Computed values

At the PET-OMat-S (machine-learned potential) level, Ga7N2P4As in R3m shows a formation energy per atom of -0.23 eV per atom. According to PBEsol, monoclinic ordered Mo0.25W0.75O3 in No. 6 has a formation energy per atom of -2.15 eV per atom. According to PBEsol, rhombohedral PbZn4S4Te in No. 160 has a formation energy per atom of -0.57 eV per atom. At the SevenNet-l3i5 (machine-learned potential) level, monoclinic ordered BeHg0.5Zn0.5Se2 in No. 8 shows a formation energy per atom of -0.56 eV per atom. According to r2SCAN, Ge7STe6 in R-3m has a formation energy per atom of 0.00 eV per atom. According to MACE-MPA-0 (machine-learned potential), monoclinic SrTiP2O8 in No. 12 has a formation energy per atom of -2.89 eV per atom. At the OFR2 level, tetragonal Ti-Ru-Ir-Sn compound TiRuIrSn in No. 119 shows a formation energy per atom of -0.57 eV per atom. At the PBEsol+D3 level, triclinic Al6AsP3Sb2 in No. 1 (remark: doubtful: it includes the strain energy of another functional's geometry) shows a formation energy per atom of -0.36 eV per atom. According to HSE06, tetragonal Hf-Mg compound Hf5Mg in No. 123 has a formation energy per atom of 0.08 eV per atom. At the r2SCAN level, rhombohedral scandium zinc gallium selenide ScZn3GaSe6 in No. 160 shows a formation energy per atom of -1.01 eV per atom. At the PET-MAD-S 1.6 (machine-learned potential) level, tetragonal ordered K0.5Na0.5MgBi in No. 99 shows a formation energy per atom of -0.57 eV per atom. At the r2SCAN level, tetragonal silver indium tin sulfide AgInSnS4 in No. 82 shows a formation energy per atom of -0.53 eV per atom. At the RPA@r2SCAN level, monoclinic Ta-Pt compound Ta4Pt in No. 12 shows a formation energy per atom of -0.21 eV per atom. At the r2SCAN level, monoclinic ordered Sn0.2Si0.7Ge0.1 in No. 8 shows a formation energy per atom of 0.09 eV per atom. At the HSE06 level, tetragonal ordered TlCd0.5Zn0.5F3 in No. 123 shows a formation energy per atom of -2.17 eV per atom. At the PET-OMat-S (machine-learned potential) level, tetragonal copper zinc iodide Cu2ZnI4 in No. 111 shows a formation energy per atom of -0.45 eV per atom. At the r2SCAN level, LuBiO3 in R3c shows a formation energy per atom of -2.53 eV per atom. According to r2SCAN, tetragonal zirconium tin oxide ZrSn3O8 in No. 121 has a formation energy per atom of -2.20 eV per atom. According to r2SCAN, rhombohedral Hf-W-Sn compound Hf2WSn3 in No. 166 has a formation energy per atom of 0.25 eV per atom. According to LDA, rhombohedral ordered Na0.5Cs0.5SrCl3 in No. 146 (remark: doubtful: it includes the strain energy of another functional's geometry) has a formation energy per atom of -2.38 eV per atom. At the r2SCAN level, Mg2SeTe in I-42d shows a formation energy per atom of -1.25 eV per atom. According to PBEsol, HfRh2Cu in P4/mmm has a formation energy per atom of -0.65 eV per atom. At the HSE06+D3(BJ) level, SbAs3O4F4 in P1 shows a formation energy per atom of -1.65 eV per atom. According to r2SCAN+D3(BJ), Hg3As2Br2 in P-1 has a formation energy per atom of -0.34 eV per atom.